Simulation summary

the MgPdAu6 (100) surface (space group I4/mmm, no. 139) (10.0 Å film) was studied in r²SCAN, where its electron work function equals 4.78 eV.
CaCrP2O7 (space group P-1) was studied in rMS-RPBEl (remark: not the ground state), where its theoretical largest eigenvalue gap in the neighborhood of the Fermi level equals 1.539 eV and its theoretical energy gap between occupied and unoccupied states equals 1.539 eV.
An arsenic-for-scandium substitution (As_Sc) in rock-salt ScS (1 in 16) was studied in r²SCAN, where its D(E) averaged from about 0.4 eV below to about 0.4 eV above EF equals 0.635 states/eV per atom.
A neutral Au-on-Pt antisite (next to 2 Au and 10 Pt) in Pt8Au (space group I4/mmm) (27-atom cell) was studied in r2SCAN+SOC, where its D(E) averaged from about 0.4 eV below to about 0.4 eV above EF equals 1.214 states/eV per atom.
the Cu2NiO3 (100) surface (space group Pmmn, no. 59) (3.9 Å film) was studied in GGA-PBEsol (remark: not the ground state), where its net magnetic moment μ equals 0.32 μB/atom.
ordered MgS0.2Te0.8 (space group I-4m2, no. 119) was studied in GGA-PBEsol, where its bulk modulus B0 equals 39 GPa.
Within r2SCAN+rVV10, a free-standing 2D crystal of tetragonal BiOBr (space group P4/nmm, no. 129) (2 layers) is found to have a theoretical minimum direct energy gap of 3.134 eV. When bulk BiOBr (P4/nmm) is measured, the smallest direct gap is 3.0 eV (293 K, optical absorption).
Ag3In (space group I4/mmm, no. 139) was studied in v2-sregTM, where its theoretical band gap equals 0.00 eV.
Within r²SCAN, a (100)-oriented film of Ta4W (about 7 Å thick ({210} on the underlying cubic axes), with V for the outermost Ta) is found to have a D(E) averaged from about 0.2 eV below to about 0.2 eV above EF of 1.065 states/eV per atom.
Within r²SCAN, the MgScAu2 (110) surface (space group Fm-3m, no. 225) (11.7 Å film) (remark: doubtful) is found to have a D(E) averaged from about 0.2 eV below to about 0.2 eV above EF of 0.520 states/eV per atom.
An antimony-for-arsenic substitution (Sb_As) in InB2P2As (space group P3m1, no. 156) (1 in 4) was studied in LDA (remark: doubtful: it includes the strain energy of another functional's geometry), where its substitution energy equals 0.79 eV.
the hollandite-type MnO2 (110) surface (20.6 Å film) was studied in HSE06 (remark: not the ground state), where its theoretical band gap equals 1.64 eV. As measured, bulk MnO2 (α, I4/m) has a band gap of 1.3 eV.
Within MACE-MPA-0+D3(BJ) (machine-learned potential), In4PN3 (space group P63mc) is found to have an atomic volume of 17.6 Å3/atom.
Within MS1, Ca3MgNb2N6 (space group P1) is found to have a formation energy per atom of -1.17 eV per atom.
A neutral carbon vacancy (Vac_C) (next to 4 Hf and 2 V) in VHf4TaC6 (space group P1, no. 1) (36-atom cell, from the pure elements) was studied in r²SCAN, where its energy of formation equals 0.47 eV.
Within HSE06, the MgGaNO (100) surface (space group Pca2_1, no. 29) (14.0 Å film) is found to have a specific surface energy of 1.61 J/m^2.